Computed values

| Formula | Space group | Case | Theory | Remark | Result | expt. |
|---|---|---|---|---|---|---|
| Zn2Mo3O8 | P63mc | V substituting for Zn (4-fold site), 1 in 4 | vdW-DF-C09 | doubtful: the moment doesn't fit the electron count, so bands are partly filled on this k-mesh | calculated maximum gap around the Fermi energy 0.337 eV; calculated energy of the lowest unoccupied state relative to the highest occupied state 0.000 eV | undoped Zn2Mo3O8 (P63mc): band gap 1.9 eV |
| titanium dioxide(B) | C2/m | Zr on the Ti site (6-fold site), 1-in-12 replacement | DFT-HSE06 | - | calculated maximum gap around the Fermi energy 4.513 eV; calculated energy of the lowest unoccupied state relative to the highest occupied state 4.513 eV | TiO2 (TiO2 (B), C2/m): band gap 3.0 eV (n-type) |
| tetragonal NaBTiO4 | I-4 | Sr on the Na site, 1-in-5 replacement | r2SCAN+rVV10 | - | calculated maximum gap around the Fermi energy 4.202 eV; calculated energy of the lowest unoccupied state relative to the highest occupied state 0.414 eV | - |
| monoclinic YSc4In3N8 | Cm | O on the N site (site 7 of 8), 1-in-16 replacement | SOGGA | - | calculated maximum gap around the Fermi energy 1.231 eV; calculated energy of the lowest unoccupied state relative to the highest occupied state 0.000 eV | - |
| MgAl2O4 | Cmcm | S substituting for O (next to 4 Al), 2.5% S | DFT-HSE06 | - | calculated maximum gap around the Fermi energy 6.208 eV; calculated energy of the lowest unoccupied state relative to the highest occupied state 6.208 eV | - |
| orthorhombic K2P3 | Fddd | neutral missing K atom (10-fold site), supercell size: 40 atoms | TPSSh | - | calculated maximum gap around the Fermi energy 1.382 eV; net spin magnetisation per cell 1 Bohr magnetons; maximum atom-resolved spin moment 0.093 Bohr magnetons | - |
| rhombohedral CsYIn2Br6 | R3 | S on the Br site (site 1 of 2), 1-in-18 replacement | DFT-HSE06 | - | calculated maximum gap around the Fermi energy 1.878 eV; calculated energy of the lowest unoccupied state relative to the highest occupied state 0.794 eV; net spin magnetisation per cell 1 Bohr magnetons; maximum atom-resolved spin moment 0.251 Bohr magnetons | - |
| triclinic BaSr2CrF8 | P-1 | neutral Cu at an interstitial site, supercell size: 36 atoms | r2SCAN+rVV10 | - | calculated maximum gap around the Fermi energy 2.124 eV; calculated energy of the lowest unoccupied state relative to the highest occupied state 2.124 eV | - |
| orthorhombic Hf2Ni2GaBi | Fdd2 | Se on the Bi site, 1-in-4 replacement | DFT-PBEsol | - | calculated maximum gap around the Fermi energy 0.425 eV; calculated energy of the lowest unoccupied state relative to the highest occupied state 0.000 eV | - |
| Mg2Cd3Zn3S8 | Pm | - | DFT-HSE06 | - | calculated maximum gap around the Fermi energy 2.845 eV; calculated energy of the lowest unoccupied state relative to the highest occupied state 2.845 eV | - |
| double perovskite Cs2NaSbCl6 | Fm-3m | neutral Sb vacancy, 40-atom cell | r2SCAN+D3(BJ)-ATM | - | calculated maximum gap around the Fermi energy 2.957 eV; calculated energy of the lowest unoccupied state relative to the highest occupied state 0.256 eV | - |
| tetragonal LiAgCl2 | I-42d | neutral Li-on-Ag antisite, supercell size: 32 atoms | HISS | - | calculated maximum gap around the Fermi energy 4.936 eV; calculated energy of the lowest unoccupied state relative to the highest occupied state 4.936 eV | - |
| orthorhombic Cd5Se2Te3 | Imm2 | neutral missing Te atom (site 2 of 2), supercell size: 30 atoms | HSE12 | - | calculated maximum gap around the Fermi energy 1.869 eV; calculated energy of the lowest unoccupied state relative to the highest occupied state 1.869 eV | undoped CdSe0.4Te0.6 (alloy): band gap 1.32 eV (minimum of gap versus composition) |
| trigonal GaGeO3 | P-31m | Si on the Ga site, 1-in-6 replacement | WC | - | calculated maximum gap around the Fermi energy 2.061 eV; calculated energy of the lowest unoccupied state relative to the highest occupied state 0.000 eV | - |
| monoclinic ZnInF5 | C2/c | neutral missing F atom (site 3 of 3), supercell size: 28 atoms | DFT-r2SCAN | - | calculated maximum gap around the Fermi energy 2.307 eV; calculated energy of the lowest unoccupied state relative to the highest occupied state 0.384 eV | - |
| 4H-silicon carbide | - | - | vdW-DF3-opt2 | - | calculated maximum gap around the Fermi energy 2.224 eV; calculated energy of the lowest unoccupied state relative to the highest occupied state 2.224 eV | band gap 3.23 eV (4H, approximate) |